First-principles data

the gas-phase reaction ZnF2 → ZnF + F | ωB97M-V//PBE0-D3(BJ) | reaction enthalpy at 298 K 498.6 kJ/mol
second transition state in the aqueous cleavage of the Si-N bond of Si(NH2)(OH)2-N(SiH3)2 (a cluster model of silicon nitride) by HF with H3O⁺, 3 further explicit waters, etchant at 1 mol/L, its parts already together, associative path; at this point: H transfer | B3LYP-D4/C-PCM | Si-N distance (bond to the leaving group) 1.819 Å | magnitude of the imaginary frequency 1036 cm-1
Hf0.5Zr0.5O2:Al,Ce (P21/c monoclinic), Al on 6.25% and Ce on 3.12% of cation sites, compensating vacancies on 1.56% of O sites, stress-free, one quasi-random Zr15Hf14Al2CeO63 cell | r²SCAN+rVV10 | monoclinic angle 99.0 degrees | volume per cation site 34.46 Å³
(La, Al) co-substituted perovskite SrTiO3 (1 La on Sr sites and 1 Al on Ti sites per 4 formula units), lowest arrangement found, (001) film clamped to the lattice of SrRuO3, space group P1 | r²SCAN+rVV10 (remark: not checked against measurements; for one orientation of the dopants) | share of O in the valence band edge 0.97 | share of Ti in the conduction band edge 0.95